Computed values

## FeCo5Al4 [P4/mmm], (105) surface
r²SCAN results
surface energy: 2.41 J/m2

## Ta35WN18 [P1], (110) surface
r²SCAN results
surface energy: 2.98 J/m2

## AgCuGaAlS$_{4}$(011) surface [P222$_{1}$]
r2SCAN+rVV10 results
surface energy: 0.64 J/m2

## Ni$_{3}$Pd$_{2}$Ga$_{10}$(01$\bar{1}$5) surface [R$\bar{3}$m], spin polarisation off
r²SCAN results
surface energy: 1.07 J/m2

## BiTa$_{8}$Nb$_{7}$O$_{40}$(110) surface [Cm]
r²SCAN results
remark: may be polar
surface energy: 0.82 J/m2

## K$_{2}$Au(11$\bar{2}$2) surface [P6$_{3}$/mmc]
r2SCAN+rVV10 results
surface energy: 0.08 J/m2

## mercuric sulfate (HgSO$_{4}$) [Pmn2$_{1}$], (010) facet
r²SCAN results
surface energy: 0.30 J/m2

## L12 titanium trialuminide(111) surface [Pm$\bar{3}$m]
r²SCAN results
surface energy: 1.07 J/m2

## Ca$_{2}$SeS(10$\bar{1}$0) surface [P6$_{3}$/mmc]
r2SCAN+rVV10 results
surface energy: 0.81 J/m2

## NiRhBi$_{4}$(100) surface [Cm], spin polarisation off
r2SCAN+rVV10 results
surface energy: 0.39 J/m2

## Be$_{3}$B$_{13}$N$_{15}$(11$\bar{2}$3) surface [R3m]
r²SCAN results
remark: may be polar
surface energy: 2.92 J/m2

## Ca$_{3}$LaAsSe$_{3}$(310) surface [I$\bar{4}$3m]
r2SCAN+rVV10 results
surface energy: 0.77 J/m2

## BaCaSiO$_{4}$(001) surface [Pnma]
r²SCAN results
surface energy: 0.76 J/m2

## GaAlO$_{3}$(100) surface [P2/c]
r²SCAN results
surface energy: 1.69 J/m2

## AgCu$_{2}$O$_{4}$(101) surface [P2$_{1}$/c]
r²SCAN results
surface energy: 0.87 J/m2

## NiRh$_{2}$Bi$_{6}$(110) surface [Pnnm], spin polarisation off
r²SCAN results
surface energy: 0.76 J/m2

## Ca$_{3}$HfSnO$_{7}$(110) surface [Cc]
r²SCAN results
surface energy: 1.32 J/m2

## ScHf$_{5}$Pd$_{16}$Si$_{7}$(103) surface [I4mm]
r²SCAN results
surface energy: 1.85 J/m2

## ScMo$_{3}$N$_{6}$(0001) surface [P6$_{3}$/mcm]
r²SCAN results
surface energy: 2.21 J/m2

## W$_{18}$CS$_{35}$(11$\bar{2}$0) surface [P3m1]
r2SCAN+rVV10 results
surface energy: 2.25 J/m2

## Y$_{3}$BiO$_{3}$(31$\bar{2}$) surface [C2/m]
r²SCAN results
surface energy: 0.74 J/m2

## Ti$_{2}$IrPd$_{2}$(112) surface [I4/mmm]
r²SCAN results
surface energy: 1.71 J/m2

## K15Ga7Al8O28(NH2)F3 [P1], (01-1) surface
r²SCAN results
surface energy: 0.86 J/m2

## Ca$_{3}$CdSe$_{4}$(100) surface [Pm$\bar{3}$m]
r2SCAN+rVV10 results
surface energy: 0.48 J/m2